Q: What does GGA-PBEsol give for Nb5Ga [P2/m] (uniaxial strain ε = -0.75% along [100]) (remark: doubtful: it relaxed to a cell whose proportions differ from the given one's by over 8%)?
A: The density of states within about 0.2 eV of the Fermi level is 0.859 states/eV per atom, the energy relative to the unstrained cell is 0.490 meV/atom and the uniaxial stress, positive in tension is -1.004 GPa.